crystal & space group & case & theory & remark & result \\
\hline
β-Si3N4(0001) with 6.0 NH2/nm² and 6.0 NH/nm² & - & band of the umbrella of CH3 bonded to N (4 modes per cell) at the reacting site before the step N-Hf(NH2)(NMe2)2* + NH3 → N-Hf(NH2)2(NMe2)* + HNMe2 (earlier: Hf(NMe2)4 binds at N-H and loses NMe2 as HNMe2, then NH3 replaces the grafted group's NMe2 with NH2, releasing HNMe2), cell covering 1.5 square nanometres & r2SCAN+rVV10 & such values missed their lab check in r2SCAN+rVV10 & ν̃_harm of the band's lowest-wavenumber component 1414 cm^-1; harmonic wavenumber of the highest mode in the band 1448 cm^-1 \\
monoclinic HfO2 & - & In–Ta defect pair (In(Hf)–Ta(Hf)), charge +1, spin 1/2, about C1 symmetry, nucleus: Hf with 7 O at 2.04 to 2.23 Å, 2.23 Å from the atom with the most spin & r2SCAN on HSE06 geometries & the isotropic part lacks core polarization & ¹⁷⁷Hf isotropic hyperfine parameter a_iso -14.3 MHz; dipolar ¹⁷⁷Hf hyperfine coupling constant T (A∥ = a_iso + 2T) -0.63 MHz \\
an extra Zr atom in amorphous Ta75Si25 & - & relaxed from the largest voids, mean over sites & r2SCAN & a learned potential made the glass & net atomic charge of Zr from Bader analysis, saddle point of the easiest hop 0.92 e; V_B(Zr) at the TS of the lowest-E_a hop 15.0 Å^3; atomic magnetic moment of Zr at the saddle of the minimum-barrier hop 0 μ_B; minimum Zr–neighbour separation at the saddle point of the most facile hop 2.60 Å \\
α-cristobalite SiO2(101) with 4.9 single Si-OH groups per nm² & - & reaction O-H* + Mn(iPr-amd)2 → O-Mn(iPr-amd)* + HiPr-amd (first ligand exchange; iPr-amd = N,N'-diisopropylacetamidinato), cell cross-section 1.63 nm² parallel to the surface & transition-state theory on r2SCAN+rVV10 & this method missed its lab check on barriers; a lower path may exist; a second program differs on some of this step's energies; the products lie above the transition state & log10(k/s⁻¹) from the adsorbed state at 100 °C 11.9; log10(k/s⁻¹) from the adsorbed state at 200 °C 12.1 \\
the aqueous cleavage of the Zr-O bond of Zr(OSiH3)2(OH)-OSiH3 (a cluster model of a silicate of Zr) by HF & - & 3 further explicit waters, etchant at 1 mol/L, a path on which the metal first binds the new group & PBE0-D3(BJ)/SMD//B3LYP-D4 & this method missed its lab check; the metal has fewer neighbors than in many solids, so may react far more easily than its film; the metal may hold too few waters; ωB97M-V's barriers on metals are below measured ones; forms with a further bridge, which can be much lower, were left out & Gibbs energy of activation at 25 °C taken as the largest increase from the reactants or any preceding minimum 48.7 kJ mol⁻¹; per-bond log10 TST rate (rate in s⁻¹) for 1 M etchant at T = 25 °C 4.3 \\
NiSi & Pnma & O-O pair (O off-centre on a vacant Ni site), MnP type structure, 96-site supercell, 4.72 Å apart, on lattice sites 2.69 Å apart, sharing no host neighbours, each O beside 3 Si & r2SCAN & - & relaxation volume difference ΔΩ_rel (pair minus sum of isolated defects) 0.0 Å^3; maximum displacement d_max of the host atoms 0.32 Å; Bader charge on O -1.73 e; minimum O-Si distance 1.74 Å; O off-site displacement 1.14 Å \\
gas-phase dissociative ionization e⁻ + Pt(CO)3(NMe3) → Pt(CO)2(NMe3)⁺ + CO + 2 e⁻ & - & - & PBE0-D3(BJ)//ωB97X-D3(BJ) & not checked against measurements & thermochemical threshold at 0 K 8.01 eV \\
wurtzite AlN & - & Zn–Zn defect pair (Zn(Al)–Zn(Al)), charge -1, spin 1/2, about Cs symmetry, nucleus: N with 4 Al at 1.88 to 1.90 Å, 2.95 Å from the atom with the most spin, mean of 2 alike & HSE06 & - & a_iso(¹⁴N) 0.90 MHz; nitrogen-14 anisotropic hyperfine parameter (A∥ − a)/2 1.13 MHz; ¹⁴N nuclear quadrupole coupling constant 0.11 MHz; EFG asymmetry parameter η 0.41; spin density integrated over the atom's Voronoi cell 0.018 electrons; s-orbital spin population in the atom's PAW sphere 0.001 electrons \\
an extra Cr atom in hydrogenated amorphous silicon nitride (SiN:H) with 20% H & - & mean over cells' lowest sites & PBEsol on r2SCAN geometries & not checked against measurements; the glass is a bond-switching model; the guest binds to a flaw of the glass in some cells & trap level E_t − E_v (2+/1+) 1.22 eV; trap level E_t − E_v (1+/0) 1.42 eV \\
Ge & Fd-3m & ordered alloy with Pb on 1 of 16 Ge sites, neutral Ge15Pb cell of symmetry F-43m, in shear on (111) along [11-2], other stresses relaxed & r2SCAN & - & ΔV/V_0 at shear strain γ = 21% -0.8 %; ΔV/V_0 at shear strain γ = 24.5% -1.2 %; ΔV/V_0 at shear strain γ = 28% -1.7 %; ΔV/V_0 at shear strain γ = 31.5% -2.3 %; ΔV/V_0 at shear strain γ = 35% -2.9 %; ΔV/V_0 at shear strain γ = 38.5% -3.9 % \\
decomposition of adsorbed Ir(acac)3 to adsorbed Ir(acac)2 and adsorbed acetylacetonate on the iridium (111) surface precovered with 23.0 boron atoms per square nanometer & - & 1.61 nm² cell, acac: acetylacetonate & harmonic transition-state theory on RPBE//rev-vdW-DF2 & the layer has a lower arrangement that the search missed; the search may have missed a lower arrangement of the layer; the path may rise further; only an estimate, as no saddle converged; may be too fast, as any rise to the separated fragments isn't counted & log10 of the forward rate constant in s⁻¹ at 200 °C -16.0; log10 of the forward rate constant in s⁻¹ at 300 °C -11.1; log10 of the forward rate constant in s⁻¹ at 400 °C -7.6; reactive sticking coefficient at 300 °C (log10) -29.7 \\
EtSH adsorbed on GaN(0001), with H on three in four of the top Ga atoms & - & molecularly adsorbed at 0.95 per nm² & r2SCAN+rVV10 & the slab has an unscreened polarization field & adsorbate charge state from Bader charge analysis (net charge, electron gain negative) 0.15 e; shift in the local vacuum level above the surface upon adsorption -1.14 eV \\
the reaction Pt(MeCp)(CH3)3* + O* → Pt(cyclo[C(CH2)CHCHCHCH])(CH3)3* + OH* on Pt(111) & - & - & harmonic transition-state theory on optB88-vdW//rev-vdW-DF2 & the same calculation in rev-vdW-DF2 missed its lab check on barriers & log10(k_f/s⁻¹) at 200 °C, per site at unit coverages 5.4; log10(k_f/s⁻¹) at 300 °C, per site at unit coverages 6.7; log10(k_f/s⁻¹) at 400 °C, per site at unit coverages 7.5 \\
GaF3(01-12) at its fivefold site & - & ligand transfer F* + SiCl(CH3)3 → Cl* + SiF(CH3)3, which hands Cl to a top Ga atom (originally bonded to 5 F), 2.01 nm² cell & rev-vdW-DF2//r2SCAN+rVV10 & r2SCAN+rVV10 missed its lab check on barriers; a lower path may exist & barrier height measured from the adsorbed state 0.58 eV; E_TS − E_separated reactants -0.47 eV; reverse barrier height referenced to the adsorbed products 0.78 eV \\
abstraction Al(C2H5)3(g) + H(g) → Al(CH3CH)(C2H5)2(g) + H2(g) & - & - & ωB97X-D3(BJ) & - & doublet TS entropy relative to isolated reactants (T = 298 K, p = 1 bar) -83.7 J/(mol K); ZPVE term in the enthalpy barrier for the doublet channel with respect to infinitely separated reactants -6.1 kJ mol⁻¹ \\
Si dangling bond with three Si back-bonds in the near-interface region of Si(001) covered by HfO2 & - & 0.7 Å into the Si from interface 2, the lower (001) face of Si against HfO2, total charge -1, reaction: Si-H + H in a bond of the channel → bare Si + H2 & r2SCAN & one path at one site in one model; only one step of a longer route, starting from an intermediate; the products have a lower arrangement; only H's modes are counted; the same calculation in HSE06 missed its lab check & ΔZPE of the forward barrier for H -0.064 eV; zero-point energy contribution to the forward reaction barrier for deuterium -0.045 eV; ZPE correction to the reverse activation energy (H) -0.027 eV; zero-point energy correction to the reverse barrier for deuterium -0.019 eV; reaction ZPE change, products minus reactants, with ¹H -0.037 eV; zero-point energy correction to the reaction energy, with deuterium -0.026 eV \\
ordered GeSe0.25S0.75 & P-1 & W-on-Ge substitution, alloy with ordered site occupancy, 2i crystallographic site with 3 adjacent sulfur atoms, 2.44 Å away on average & HSE06 & - & r_min(W–S), charge state q = -2 2.42 Å; W dopant offset from the lattice site at q = -2 0.85 Å \\
amorphous Ga2O3 & - & O atom (neighbours Ga at 1.75 Å (which has 3 O), Ga at 1.81 Å (4 O); 2.66 Å from the defect) at an O vacancy (charge +2; the missing O was bonded to 3 Ga; nearest metals Ga at 2.4 Å, Ga at 2.5 Å, Ga at 2.7 Å, Ga at 3.1 Å and Ga at 3.7 Å) & r2SCAN with a full core hole & such values missed their lab check; a learned potential made the glass; includes a lasting rearrangement of the glass & O K-edge absorption onset shift relative to the same atom without the defect -2.52 eV; E_centroid(with defect) − E_centroid(without defect) for the same atom's O K-edge absorption -0.42 eV \\
4H-SiC & - & S–C defect pair (S(C)–C(i)), at a hexagonal (h) C lattice site, total spin moment 1 μB in the +1 charge state and 0 μB in the 0 charge state, a metastable rather than ground state in the +1 charge state & DD-r2SCAN & it has rearranged away from the named sites; such values missed their lab check & vertical PL energy, conduction band electron captured by the defect at q = +1 1.44 eV; vertical photoionisation energy for electron release from charge state 0 3.11 eV; E_em for hole capture at q = 0 (vertical, if radiative) 0.39 eV; vertical hole photoionization energy of the defect in charge state +1 2.06 eV \\
HfAl2O5 in the amorphous state & - & reaction Hf-O + H2 → Hf-H + H-O of one molecule with one Hf-O bond, at one 2.07 Å bond picked for a low product, with the attacked Hf bonded to 7 O, and the leaving O to 2 Al and 1 Hf at angles of 103° and 104° to the bond, before the molecule comes & r2SCAN+rVV10 & a learned potential made the glass & Bader charge on the attacked Hf atom 2.62 e; QTAIM charge of the leaving O atom -1.53 e \\
rhodium silicide (RhSi) & Pnma & vacancy-mediated migration of Cu, at a Rh lattice site with a paired Rh vacancy, cell axes ordered b < a < c & r2SCAN & not checked against measurements; an upper bound; activation energies built on it missed their lab check & energy barrier for migration parallel to [010] 3.03 eV; upper bound on E_m for in-plane migration in (001) 3.19 eV; upper-bound activation energy for migration in three dimensions 3.56 eV; E_saddle,max (solute hops) − E_min (solute–vacancy pair) 2.12 eV \\
rock salt GaN with Ca on 25% of the cation sites and Ge on 25% of the cation sites & - & stress-free, one quasi-random Ga24Ca12Ge12N48 cell & r2SCAN+rVV10 & not checked against measurements & unit-cell parameter a 4.452 Å \\
clean Si(111)-(2×2) with adatoms & - & reaction AsCl3(g) → AsCl2* + Cl* (dissociative adsorption; AsCl2 goes to the Si rest atom and Cl to the Si adatom) at an adatom and the nearest rest atom (bare Si and bare Si), cell cross-section 1.54 nm² parallel to the surface & r2SCAN+rVV10 & this method missed its lab check on barriers; no saddle was found; the barrier from the intact adsorbed state is unknown & reaction barrier referenced to the starting point of the path 0.00 eV \\
Al5Y3O12 garnet & - & Ag interstitial defect, μ_i = μ_i(pure element) for every species & HSE06 & a lower state may be missing; not checked against measurements & formation energy with the Fermi level at midgap 5.69 eV; favored charge state for the Fermi level at the gap center 1 e; formation energy (charge +3, Fermi level at VBM) 0.40 eV; formation energy (charge +2, Fermi level at VBM) 1.25 eV; formation energy (charge +1, Fermi level at VBM) 2.55 eV \\
amorphous ternary oxide containing indium and gallium in a mole ratio of 2 to 1 & - & 13 O atoms (those within 4 Å of the defect) at an O vacancy (charge 0; the missing O was bonded to 2 In and 1 Ga; nearest metals In at 1.7 Å, Ga at 1.9 Å, In at 2.4 Å, In at 3.4 Å and In at 3.4 Å) & r2SCAN & not checked against measurements; a learned potential made the glass; it may ionize in a larger cell & mean O 1s binding energy shift in the initial-state approximation, relative to the same atoms without the defect 0.05 eV \\
bare wurtzite ZnO(10-10) & - & recoil ejection of Zn from the surface, 25° off-normal (outward) kick at a random open azimuth to the Zn with 3 Zn-O bonds to the surface, height 0.34 Å below the highest atom, 9.671 eV, one trajectory, 1.34 nm² cell, 0 K & r2SCAN molecular dynamics & - & out-of-plane kinetic energy of the zinc atom at 11.55 fs 7.31 eV; out-of-plane kinetic energy of the zinc atom at 22.68 fs 5.74 eV; out-of-plane kinetic energy of the zinc atom at 35.76 fs 3.81 eV; out-of-plane kinetic energy of the zinc atom at 51.78 fs 2.49 eV; out-of-plane kinetic energy of the zinc atom at 72.76 fs 1.36 eV; out-of-plane kinetic energy of the zinc atom at 102.76 fs 0.71 eV \\
Si(OH)3-NH2 cluster (model of Si3N4) at the intermediate of aqueous Si-N bond cleavage by the HF2⁻ anion & - & 2 further explicit waters, etchant at 1 mol/L, associative path; at this point: adduct & ωB97M-V/SMD//B3LYP-D4 & - & Si-N WBO (bond to leaving group) 0.45; intrinsic atomic orbital (IAO) charge on the Si center 1.91 e; leaving N atom charge (IAO) -0.79 e; Si-F WBO (newly formed bond) 0.51 \\
m-ZrO2 & - & Ga–N defect pair (Ga(Zr)–N(O)), charge +3, spin 1/2, on the O site with 3 Zr at a mean 2.09 Å, about C1 symmetry, nucleus: Ga with 4 O at 1.86 to 1.97 Å and 1 N at 1.94 Å, part of the defect, 1.94 Å from the atom with the most spin & HSE06 & - & C_Q(⁶⁹Ga) 30.5 MHz; EFG asymmetry parameter η 0.86; spin density integrated over the atom's Voronoi cell 0.016 electrons; s-orbital spin population in the atom's PAW sphere 0.005 electrons; site-projected net spin of p character (PAW sphere) 0.012 electrons; d contribution to the site's PAW-sphere spin magnetisation 0.007 electrons \\
Pt-Al compound PtAl2 & Fm-3m & C1 (fluorite) structure, fully relaxed tensile deformation in the [211] direction & r2SCAN & - & deformation energy ΔE at 1% strain in tension 0.7 meV atom⁻¹; deformation energy ΔE at 2.5% strain in tension 4.1 meV atom⁻¹; deformation energy ΔE at 5% strain in tension 15.8 meV atom⁻¹; deformation energy ΔE at 6.2% strain in tension 24.1 meV atom⁻¹ \\
amorphous ternary oxide containing gallium and zinc in a mole ratio of 1 to 1 & - & Ga atom (bonded to 4 O; 2.81 Å from the defect) at interstitial H (charge -1; as H on metal; nearest metals Zn at 1.6 Å, Zn at 1.7 Å, Ga at 2.8 Å, Ga at 3.3 Å and Zn at 3.4 Å) & r2SCAN & not checked against measurements; a learned potential made the glass; usually not the lowest form at this charge; includes a lasting rearrangement of the glass; without the cell's charged background, about 0.2 eV higher per unit of positive charge; with the core hole its sign may differ & Ga 1s XPS binding energy shift (initial-state approximation) referenced to the mean of all Ga sites in the defect-free film -0.26 eV; defect-induced initial-state shift in the Ga 1s binding energy of the same atom -0.34 eV \\
Ru-Al compound RuAl & Pm-3m & iodine trapped by the aluminum vacancy & RPBE on rescaled r2SCAN geometries & not checked against measurements; the lowest interstitial has a host atom off its site, which may take a high barrier to reach; the small cell strains the interstitial, raising its energy; the lone vacancy reconstructs, with one Ru atom moved from its own site to a site of Al & common logarithm of the vacancy content per matrix atom that puts half of the I in I–vacancy complexes at 100 °C -108.7; common logarithm of the vacancy content per matrix atom that puts half of the I in I–vacancy complexes at 400 °C -59.5; common logarithm of the vacancy content per matrix atom that puts half of the I in I–vacancy complexes at 800 °C -36.6 \\
missing oxygen atom in a low-density amorphous InGaZnO4 network of 4.75 g/cm³ & - & S3 (168-atom structural model) & HSE06 (relaxed in HSE06) + transition-state theory with r2SCAN prefactors & a learned potential made the glass; not checked against measurements; the highest saddle's energy is only estimated & log10 of the frequency factor D_0 for diffusion in cm²/s, charge +2, 100–400 °C 0.3 \\